DFT results

r2SCAN+rVV10 predicts that Y$_3$RuSb$_6$ (No. 1) has a formation energy per atom of -0.85 eV atom⁻¹. r2SCAN+rVV10 predicts that YPd$_3$Se$_4$ (No. 223) has a formation energy per atom of -0.89 eV atom⁻¹. r2SCAN+rVV10 gives AgAuRu$_2$Se$_5$ (No. 8) a formation energy per atom of -0.18 eV atom⁻¹. r2SCAN gives TmSc3O6 (F-43m) a formation energy per atom of -3.68 eV atom⁻¹.